First-principles data

Crystal	Symmetry	System	Method	Computed energy gap [eV]
ordered In₀.₄Ga₀.₆P₀.₆As₀.₄	R3m, rhombohedral	+0.5% biaxial strain parallel to (112̄0)	hybrid DFT (HSE06)	0.9